crystal; space group; method; figure of merit zT at 600 K and optimal electron doping, with κl scaled from its 300 K value
PdBr2; Pnma; derived from AMSET without the carriers' screening of phonons (r2SCAN's bands fitted to HSE06's, with spin-orbit coupling), and from the phonons' Boltzmann equation (r2SCAN+rVV10); 0.9